{"compound": "In2AgSn", "space_group": "P4/mmm, #123", "method": "PET-OMat-S (machine-learned potential)", "heat of formation [eV/atom]": 0.01}
{"compound": "LiAuCl2", "space_group": "P4/mmm, #123", "method": "DFT-PBEsol", "heat of formation [eV/atom]": -0.61}
{"compound": "2H-WSSe", "space_group": "P63mc", "method": "PET-OMat-S (machine-learned potential)", "remark": "doubtful: it includes the strain energy of another functional's geometry", "heat of formation [eV/atom]": -0.66}
{"compound": "Cs2CuF4", "space_group": "I4/mmm", "method": "optB88-vdW", "remark": "doubtful: it includes the strain energy of another functional's geometry", "heat of formation [eV/atom]": -2.58}
{"compound": "Ca2ZrTiO6", "space_group": "P4/mmm, #123", "method": "r2SCAN+rVV10", "remark": "doubtful: it includes the strain energy of another functional's geometry", "heat of formation [eV/atom]": -3.45}
{"compound": "Sc2S2Se", "space_group": "P-3m1, #164", "method": "PBE+D3(BJ)", "heat of formation [eV/atom]": -1.54}
{"compound": "CdSnSe2", "space_group": "P4mm, #99", "method": "DFT (LDA)", "remark": "doubtful: it includes the strain energy of another functional's geometry", "heat of formation [eV/atom]": -0.18}
{"compound": "AgFePO4", "space_group": "P21/c", "method": "PBE+U", "heat of formation [eV/atom]": -1.96}
{"compound": "SrTiO3", "space_group": "P63/mmc", "method": "SCAN", "remark": "doubtful: it includes the strain energy of another functional's geometry", "heat of formation [eV/atom]": -3.48, "expt.": "SrTiO3 (Pm-3m): formation enthalpy = -398.9 kcal/mol"}
{"compound": "Sb2STe2", "space_group": "Cm, #8", "method": "SevenNet-0+D3(BJ) (machine-learned potential)", "heat of formation [eV/atom]": -0.15}
{"compound": "In2NP", "space_group": "P3m1, #156", "method": "DFT (LDA)", "heat of formation [eV/atom]": -0.02}
{"compound": "K2MnF4", "space_group": "I4/mmm, #139", "method": "r2SCAN+rVV10", "remark": "doubtful: it includes the strain energy of another functional's geometry", "heat of formation [eV/atom]": -3.04}
{"compound": "Ta2NbCo9", "space_group": "P4/mmm, #123", "method": "DFT-PBEsol", "heat of formation [eV/atom]": -0.25}
{"compound": "Ta2NbSbO10", "space_group": "Pmm2", "method": "DFT (LDA)", "remark": "doubtful: it includes the strain energy of another functional's geometry", "heat of formation [eV/atom]": -2.72}
{"compound": "Mg3ZnO4", "space_group": "P4/mmm, #123", "method": "revPBE", "remark": "doubtful: it includes the strain energy of another functional's geometry", "heat of formation [eV/atom]": -2.19}
{"compound": "MgAs2O6", "space_group": "P42/mnm", "method": "DFT-PBEsol", "heat of formation [eV/atom]": -1.63}
{"compound": "FeCo3B4", "space_group": "Pm, #6", "method": "PET-OMat-S (machine-learned potential)", "heat of formation [eV/atom]": -0.37}
{"compound": "TiV2Ir5", "space_group": "Ibam, #72", "method": "DFT-PBE", "heat of formation [eV/atom]": -0.52}
{"compound": "Fe4PtNi3", "space_group": "P4/mmm", "method": "DFT-r2SCAN", "remark": "doubtful: it includes the strain energy of another functional's geometry", "heat of formation [eV/atom]": -0.16}
{"compound": "Ti2MnRu", "space_group": "P4/mmm, #123", "method": "SevenNet-l3i5 (machine-learned potential)", "heat of formation [eV/atom]": -0.56}
{"compound": "In2TeSe", "space_group": "P-6m2, #187", "method": "DFT (LDA)", "heat of formation [eV/atom]": -0.39}
{"compound": "CrRh2O4", "space_group": "Fd-3m, #227", "method": "DFT-PBEsol", "remark": "doubtful", "heat of formation [eV/atom]": -0.83}
{"compound": "Al4TeSeS2", "space_group": "Pm, #6", "method": "DFT (LDA)", "heat of formation [eV/atom]": -0.67}
{"compound": "In2SbAs", "space_group": "Cm", "system": "Cm order", "method": "PBE+D3(BJ)", "remark": "doubtful: it includes the strain energy of another functional's geometry", "heat of formation [eV/atom]": -0.11}